## a free-standing (110) film of 8 cation layers cut from tetragonal (P42/nmc) HfO2, indexed on a 3.6 × 3.6 × 5.2 Å cell, with 2 H2O taken up on each face per 26 Å² cell
r²SCAN+rVV10 results
remark: this method missed its lab check; the bare film is only metastable; it may have no barrier to the lower form; only metastable
ΔE per adsorbed H₂O with respect to the clean film (negative when adsorption is favored): -1.947 eV

## free-standing (011) slab of polar orthorhombic (Pca21) Hf₀.₅Zr₀.₅O₂ with 4 cation layers, polarized along c, alternating planes of hafnium and zirconium, F⁻ attached to the positive face and fluorine substituted for oxygen on the negative face, 1 of each per 37 Å²
r²SCAN on r²SCAN+rVV10 geometries results
remark: not checked against measurements; the bare film is only metastable
reaction energy per pair of surface charges added to the bare film, consuming HF and releasing H₂O (negative = favorable): -4.290 eV